| formula | system | functional | remark | result |
|---|---|---|---|---|
| amorphous HfO2 surface with OH at an areal density of 6.7 nm⁻² | surface Hf atom (bonded to 7 O, and to Cl of the adsorbate; 3.3 Å below the adsorbate-free surface's top heavy atom) beside intact adsorbed SiMeCl3, adsorption density 0.84 nm⁻² | PBEsol ΔSCF on r2SCAN+rVV10 geometries | its lab check passed, but had no case like this; one small patch, and a learned potential made the glass; at best metastable, as a reacted form is lower; a bond of the surface opens; less sure for a transition metal in a compound | Hf 4f7/2 CLS relative to the substrate component 0.38 eV |
| amorphous SiO2 with 4.1 F atoms/nm² | Hf atom (bonded to 11 C and O, and to F of the surface) of intact adsorbed Hf(MeCp)2Me(OMe), adsorption density 0.69 nm⁻² | r2SCAN ΔSCF on r2SCAN+rVV10 geometries | not checked against measurements; one small patch, and a learned potential made the glass; the surface is metastable, as it has a lower form; partly dissociated, with a bond stretched by over 18%; less sure for a transition metal in a compound | core-level Hf 4f7/2 binding-energy shift (relative to Hf bonded to O and 11 C in gaseous Hf(MeCp)2Me(OMe)) 0.99 eV; initial-state part of the Hf 4f7/2 shift (relative to Hf bonded to O and 11 C in gaseous Hf(MeCp)2Me(OMe)) 1.62 eV; final-state (screening) part of the Hf 4f7/2 shift (relative to Hf bonded to O and 11 C in gaseous Hf(MeCp)2Me(OMe)) -0.63 eV |
| hydroxylated monoclinic ZrO2 (-111) facet with 4.5 μ-OH groups per nm² | Hf atom (bonded to O and 11 C, and to O of the surface) of intact adsorbed Hf(MeCp)2Me(OMe), adsorption density 0.75 nm⁻² | HSE06 ΔSCF on r2SCAN+rVV10 geometries | not checked against measurements; less sure for a transition metal in a compound | core-level Hf 4f7/2 binding-energy shift (relative to Hf bonded to O and 11 C in gaseous Hf(MeCp)2Me(OMe)) 0.02 eV |
| (111) facet of In2O3 in the bixbyite structure, hydroxylated to 3.4 bridging OH per nm² | Hf atom (in C12H33HfN4; bonded to 4 N, and to O of the surface) of reacted Hf(NEtMe)4 (turned into C12H33HfN4 (with H from the slab, on O)), adsorption density 0.56 nm⁻² | r2SCAN ΔSCF on r2SCAN+rVV10 geometries | not checked against measurements; other products may be lower; less sure for a transition metal in a compound | Hf 4f7/2 BE shift (ref. Hf bound to 4 N in gaseous TEMAH) 0.25 eV; initial-state part of the Hf 4f7/2 binding-energy shift relative to Hf bonded to 4 N in gaseous Hf(NEtMe)4 1.11 eV; Hf 4f7/2 final-state shift ΔEfs, referenced to Hf bonded to 4 N in the free Hf(NEtMe)4 molecule -0.86 eV |
| fluorinated β-Ga2O3(010) with 2.9 terminal and 8.7 bridging F per nm² | Hf atom (in Cl3Hf; bonded to 3 Cl, and to 3 F of the surface) of reacted HfCl4 (split into Cl3Hf (on F and Ga) and Cl (on Ga)), adsorption density 0.73 nm⁻² | HSE06 ΔSCF on r2SCAN+rVV10 geometries | not checked against measurements; the surface is metastable, as it has a lower form; other products may be lower; less sure for a transition metal in a compound | Hf 4f7/2 CLS relative to Hf coordinated to 4 Cl in an isolated HfCl4 molecule 0.03 eV |
| clean Ir(111) | Hf atom (bonded to 3 N and C, and to 2 Ir of the surface) of intact adsorbed HfCp(NMe2)3, adsorption density 0.98 nm⁻² | PBEsol ΔSCF on r2SCAN+rVV10 geometries | not checked against measurements; partly dissociated, with a bond stretched by over 18%; less sure for a transition metal in a compound | core-level Hf 4f7/2 binding-energy shift (relative to Hf bonded to 3 N and 5 C in gaseous HfCp(NMe2)3, after adding the adsorbate-free surface's work function) 0.47 eV |
| a-Si3N4 carrying 4.3 F and 4.3 NH per square nanometre | Hf atom (bonded to 4 N, and to N of the surface) of intact adsorbed Hf(NMe2)4, adsorption density 0.86 nm⁻² | PBEsol ΔSCF on r2SCAN+rVV10 geometries | not checked against measurements; one small patch, and a learned potential made the glass; the surface is metastable, as it has a lower form; less sure for a transition metal in a compound | Hf 4f7/2 binding energy shift relative to Hf bonded to 4 N in gas-phase Hf(NMe2)4 0.48 eV |
| pristine (001) facet of C54-type TiSi2 | Hf atom (bonded to 4 N, and to 2 Si of the surface) of intact adsorbed Hf(NEtMe)4, adsorption density 0.64 nm⁻² | r2SCAN ΔSCF on r2SCAN+rVV10 geometries | not checked against measurements; the thin slab distorts; the surface is metastable, as it has a lower form; less sure for a transition metal in a compound | core-level Hf 4f7/2 binding-energy shift (relative to Hf bonded to 4 N in gaseous Hf(NEtMe)4, after adding the adsorbate-free surface's work function) -0.69 eV; initial-state part of the Hf 4f7/2 shift (relative to Hf bonded to 4 N in gaseous Hf(NEtMe)4, after adding the adsorbate-free surface's work function) 1.61 eV; final-state (screening) part of the Hf 4f7/2 shift (relative to Hf bonded to 4 N in gaseous Hf(NEtMe)4, after adding the adsorbate-free surface's work function) -2.30 eV |